HSE06 gives a neutral Ca vacancy in CaTl2O4 (space group Cmcm) (42-atom cell, from the pure elements) (remark: doubtful: it includes the strain energy of another functional's geometry) a formation energy of 10.2 eV.
r2SCAN gives a neutral Ga-on-Mg antisite (12-fold site) in Mg6CuGa2 (space group P-62m) (27-atom cell, from the pure elements) a formation energy of -0.1 eV.
MS0 predicts that a neutral O vacancy defect (site 2 of 5) in Li<sub>2</sub>UMo<sub>2</sub>O<sub>10</sub> (space group P-1) (30-atom supercell, elemental reference states) (remark: doubtful: it includes the strain energy of another functional's geometry) has a formation energy of 5.0 eV.
PET-OMat-S (machine-learned potential) predicts that a neutral Sr-on-In antisite in SrInBi2 (space group P4/mmm) (32-atom cell, from the pure elements) has a formation energy of -0.8 eV.
rVV10 predicts that neutral Ag on the La site (17-fold site) in La<sub>3</sub>Ag<sub>5</sub>Zn<sub>6</sub> (space group C2/m) (28-atom supercell, elemental reference states) (remark: doubtful: it includes the strain energy of another functional's geometry) has a formation energy of 1.8 eV.
HSE06 gives a neutral Cs vacancy defect in Cs<sub>4</sub>CaF<sub>5</sub> (space group I4/m) (30-atom supercell, elemental reference states) (remark: doubtful: it includes the strain energy of another functional's geometry) a formation energy of 0.1 eV.
HSE06 predicts that a neutral H interstitial in Ca2RuZn3 (space group R-3m) (24-atom cell, from the pure elements) (remark: doubtful: it includes the strain energy of another functional's geometry) has a formation energy of -0.3 eV.
LDA gives a neutral Ge vacancy defect in GeSiO<sub>4</sub> (space group P-42<sub>1</sub>m) (24-atom supercell, elemental reference states) (remark: doubtful: it includes the strain energy of another functional's geometry) a formation energy of 11.0 eV.
PBEsol predicts that a neutral Ta vacancy (site 2 of 3) in ZrTa3Nb4 (space group P4/mmm) (32-atom cell, from the pure elements) (remark: doubtful) has a formation energy of 2.7 eV.
rVV10 gives a neutral Sc vacancy defect in Sc<sub>4</sub>MoAl<sub>3</sub> (space group I4/mmm) (32-atom supercell, elemental reference states) (remark: doubtful: it includes the strain energy of another functional's geometry) a formation energy of 2.8 eV.
LAK gives a neutral native B interstitial in ZrCrB (space group P4/nmm) (24-atom supercell, elemental reference states) (remark: doubtful: it includes the strain energy of another functional's geometry) a formation energy of 1.3 eV.
PET-MAD-S 1.6 (machine-learned potential) gives neutral Ti on the Hf site (next to 6 N) in Hf<sub>3</sub>Ti<sub>2</sub>C<sub>2</sub>N<sub>3</sub> (space group R-3m) (40-atom supercell, elemental reference states) a formation energy of -0.1 eV.
r2SCAN gives a neutral Co vacancy defect (site 3 of 4) in TiMoCo<sub>6</sub> (space group Pmm2) (32-atom supercell, elemental reference states) (remark: doubtful) a formation energy of 1.7 eV.
LDA gives neutral Te on the Cd site (next to 1 Se and 3 Te) in MgCd<sub>3</sub>SeTe<sub>3</sub> (space group P3m1) (32-atom supercell, elemental reference states) a formation energy of 2.3 eV.
SevenNet-l3i5 (machine-learned potential) gives a neutral Te vacancy defect (site 3 of 4) in InBi<sub>4</sub>Te<sub>7</sub> (space group P-3m1) (36-atom supercell, elemental reference states) (remark: doubtful: it includes the strain energy of another functional's geometry) a formation energy of 1.2 eV.
r²SCAN+SOC gives a neutral Zr vacancy defect in ZrPd<sub>3</sub>Ge<sub>3</sub>Si (space group Pm) (32-atom supercell, elemental reference states) (remark: doubtful: it includes the strain energy of another functional's geometry) a formation energy of 2.1 eV.